When CaVSiO₅ (Cc) is calculated with r²SCAN+U, the calculated energy gap is 1.15 eV.
When Sr₂Eu₂Bi₂O (I4/mmm) is calculated with r²SCAN, the calculated energy gap is 0.00 eV.
We ran HSE06+D3 on SiHBr₃ (P6₃) and found that its ΔEf is -0.66 eV per atom.
When mercury chromite (Fd3̄m) is calculated with GGA-PBEsol, the ρ_calc is 7.60 g cm⁻³. In the lab, it shows a density of 7540 kg/m³ (cubic F).
We ran r²SCAN+rVV10 on CaPt₂Ge (P6₃/mmc) and found that its average volume per atom is 19.3 A^3/atom.
When half-Heusler LiMgSb (F4̄3m) is calculated with r²SCAN, the ΔEf is -0.70 eV per atom.
We ran r²SCAN on molybdenum dioxydifluoride (Fmm2) and found that its ΔEf is -2.43 eV per atom. In experiments on MoO2F2 (phase not stated), the formation enthalpy is -1200 kJ/mol (298 K).
We ran r²SCAN on LiClO4 (Pnma) and found that its ρ_calc is 2.50 g cm⁻³, its decomposition energy (negative if stable) is 63 meV atom⁻¹ and its E_coh is 3.02 eV per atom. Experiment gives it a density of 2.428 g/cm³ (orthorhombic).
We ran r²SCAN on lithium magnesium orthosilicate (Pmn2₁) and found that its electronic part of the relative permittivity at the r²SCAN level is 2.60.
We ran r²SCAN on Mg₂(PO₄)Cl (Pna2₁) and found that its ΔEf is -2.72 eV per atom.
We ran r²SCAN on LiMg₃(PO₄)(P₂O₇) (Pnma) and found that its electronic part of the relative permittivity at the r²SCAN level is 2.50.
We ran r²SCAN on NiAuTe₂ (P3̄m1) (treated as non-magnetic) and found that its average volume per atom is 21.5 A^3/atom.
When Tl₄TeO₅ (P1̄) is calculated with HSE06, the calculated energy gap is 1.82 eV.
We ran r²SCAN on CsSbBr₆ (F4̄3m) and found that its net magnetization is 0.00 μ_B/atom.
When Na₃Li₂AlSi₂O₈ (Cmce) is calculated with r²SCAN, the ρ_calc is 2.68 g cm⁻³, the decomposition energy (negative if stable) is 4 meV atom⁻¹ and the E_coh is 5.32 eV per atom. As measured, it has a density of 2.666 g/cm³ (orthorhombic, powder, X-ray density).
When titanium(III) bromide (Cmcm) is calculated with r²SCAN+U+rVV10, the ΔEf is -1.39 eV per atom. Experimentally, TiBr3 (phase not stated) has a formation enthalpy of -548.5 kJ/mol, or -1.421 eV/atom (298 K).
We ran r²SCAN on LiSiBO₄ (I4̄) and found that its calculated minimum direct band gap is 7.89 eV.
When BeV₂O₆ (I4/mmm) is calculated with r²SCAN+U, the ΔEf is -2.45 eV per atom.
When LiNi2Si (Fm-3m) is calculated with r²SCAN, the ΔEf is -0.48 eV per atom.
When Eu₂O₂Br (C2/m) is calculated with GGA-PBE, the ρ_calc is 6.51 g cm⁻³, the decomposition energy (negative if stable) is -128 meV atom⁻¹, the E_coh is 5.06 eV per atom and the N(EF) is 2.05 per eV per atom.
We ran a test of r²SCAN+U's magnetic order (no splitting calculated) on CsCuMnF₆ (C2/c) and found that its average altermagnetic splitting ⟨ΔE⟩ from HSE06 is 0.000 eV.
We ran r²SCAN+U on VSbO₅ (Cc) and found that its ΔEf is -1.91 eV per atom.
We ran GGA-PBE on potassium cuprate(III) (Cmcm) and found that its net magnetization is 0.00 μ_B/atom.
We ran GGA-PBE on KAlS₂ (C2/c) and found that its calculated minimum direct band gap is 3.37 eV.
When BaTb2O4 (Pnma) is calculated with r²SCAN+rVV10, the ρ_calc is 7.90 g cm⁻³ and the decomposition energy (negative if stable) is -41 meV atom⁻¹.
We ran r²SCAN+U on K₆Ni₅Mn₆O₂₃ (P1) and found that its average volume per atom is 12.7 A^3/atom.
We ran r²SCAN+U on FeVF4 (Cmmm) and found that its average volume per atom is 12.3 A^3/atom.
When titanium azide trichloride (P1̄) is calculated with r²SCAN+rVV10, the ΔEf is -0.92 eV per atom.
When Tl₃Ag₂CuTe₃ (P6̄2m) is calculated with r²SCAN+rVV10, the ρ_calc is 8.12 g cm⁻³, the E_coh is 2.97 eV per atom and the N(EF) is 0.055 per eV per atom.
We ran r²SCAN+rVV10 on Na2BeGe3 (Pmm2) and found that its calculated energy gap is 0.00 eV.
We ran r²SCAN with spin-orbit coupling on magnesium indium telluride (R3̄m) and found that its valence-band-edge spin splitting calculated with r²SCAN is 0.000 meV, its αR (VBM, r2SCAN) is 0.00 eV Å, its CBM spin splitting (r2SCAN) is 0.000 meV, its αR (CBM, r2SCAN) is 0.00 eV Å and its r2SCAN VBM valley splitting is 0.000 meV.
We ran r²SCAN on CaSnN₂ (R3̄m) and found that its electronic part of the relative permittivity at the r²SCAN level is 6.64.